Simulation summary

BaLaFeSnO6 in Pc (on the lattice of SrLaFeSnO6) was studied in vdW-DF-cx, where its net magnetization equals 0.50 Bohr magnetons per atom.
Within DFT-PBEsol, GaIr4Mn3 in Pmmm (remark: doubtful) is found to have a longitudinal wave velocity of the polycrystalline aggregate of 5.258 km s⁻¹, a S-wave velocity of the polycrystalline material of 2.929 km s⁻¹ and a Debye temperature derived from elastic moduli of 410.8 K.
Mo2O2ICl7 in P1 was studied in rev-vdW-DF2, where its volume equals 24.1 Å3/atom.
W3MoO12 in Pmm2 (+0.5% biaxial strain in the (010) plane) was studied in DFT (r2SCAN) (remark: doubtful), where its hole conductivity effective mass (directional harmonic mean) equals 1.611 m_0.